Calculated properties

Mg2MnF6 (P-31m) by r2SCAN+U (remark: the magnetic order is undecided) => net magnetization 0.00 μB/atom
KNi2S2 (I4/mmm) by r2SCAN meta-GGA => formation enthalpy -0.74 eV atom⁻¹
Hf3SiO8 (I-42m) by r2SCAN meta-GGA => atomic volume 10.6 Å³/atom
RbZn4As3 (P4/mmm) by r2SCAN meta-GGA => mass density 5.29 g/cc, ΔE vs. competing phases -23 meV per atom, cohesive energy per atom 2.30 eV atom⁻¹
Cu2MgO2 (I41/amd) by r2SCAN meta-GGA => mass density 5.31 g/cc, ΔE vs. competing phases 265 meV per atom, cohesive energy per atom 4.27 eV atom⁻¹
Ba6ZrS8 (Fm-3m), (100) surface by r2SCAN meta-GGA => γ_surf 0.35 J/m^2
CsTe2S4 (P21/c) by diffusion Monte Carlo on cohesion (with LDA's fixed nodes) => DMC atomization energy per atom 2.705 eV atom⁻¹
Nb2CoB2 (Immm) by r2SCAN meta-GGA => mass density 7.99 g/cc, ΔE vs. competing phases 42 meV per atom, cohesive energy per atom 6.63 eV atom⁻¹, total DOS at the Fermi energy 0.45 per eV per atom
Cu3Mo2O9 (P-1), (010) slab by r2SCAN meta-GGA => γ_surf 0.47 J/m^2
ordered SnTe0.75S0.25 (P2/c) by r2SCAN+rVV10 => formation enthalpy -0.30 eV atom⁻¹
KSbO3-type Bi3Ir3O11 by r2SCAN meta-GGA => bulk modulus B 153 GPa
Ti2CuSi4 (Cmcm) by r2SCAN meta-GGA => elastic shear modulus 109 GPa, Young modulus 259 GPa